* quartz (silicon(IV) oxide) [P3221], B_Si–As_Si, charge -1, spin 1/2, about C1 symmetry, nucleus: O with 1 Si at 1.61 Å and 1 As at 1.75 Å, 1.75 Å from the atom with the most spin: r2SCAN on HSE06 geometries (remark: this charge is never the stable one; in a test radical the isotropic part was over 25% off the all-electron value) ¹⁷O hyperfine coupling (Axx + Ayy + Azz)/3 -27.3 MHz, anisotropic ¹⁷O hyperfine coupling constant b (A∥ = a + 2b) -7.30 MHz
* InGaZnO4 quenched into the amorphous state at 270 K ps⁻¹, H atom (of a hydroxyl; nearest O at 0.967 and 2.49 Å; its O has Ga at 1.85 Å (which has 4 O), In at 2.21 Å (5 O)) at interstitial H (charge +1; as a hydroxyl; nearest metals Ga at 2.5 Å, In at 2.7 Å, Zn at 3.0 Å, In at 3.2 Å and Ga at 3.6 Å): LAK on r2SCAN geometries (remark: such values missed their lab check, which had only other elements; a learned potential made the glass) C_Q(²H) 0.295 MHz, quadrupolar asymmetry parameter ηQ 0.07